diamond cubic Si, Sc interstitial ($\mathrm{Sc_{i}}$), charge +1, spin 1, about C3v symmetry, nucleus: Si with 4 Si at 2.35 to 2.36 Å, 4.53 Å from the atom with the most spin, mean of 6 alike by r2SCAN on HSE06 geometries (remark: the ground state is unsure) => atomic spin population (Voronoi partitioning) 0.011 electrons